Simulation summary

formula & case & functional & remark & energy relative to AbC AccA stacking [meV per unit cell] \\
\hline
bilayer of GaSe-type Ga2SeTe (Se-Ga-Ga-Te from the bottom) on ZrSe2 midway between AbC AccA and AbC BaaB stacking & stacking sequence read from the bottom up, capital letters denote anions, lattice-matched by strain & HSE06-D3(BJ) on r2SCAN+rVV10 geometries & not checked against measurements; sensitive to the layer spacing, which this method didn't relax & 30.17 \\
bilayer of GaSe-type Ga2SSe (Se-Ga-Ga-S from the bottom) on PtSe2 midway between AbC AccA and AbC BaaB stacking & stacking sequence read from the bottom up, capital letters denote anions, lattice-matched by strain & HSE06-D3(BJ) on r2SCAN+rVV10 geometries & not checked against measurements; sensitive to the layer spacing, which this method didn't relax & 26.39 \\